{"formula": "SiC", "sg": "F-43m", "case": "Ge migration by the interstitial mechanism, 3C, charge 0", "xc": "r2SCAN", "E_m (3D) [eV]": 1.79}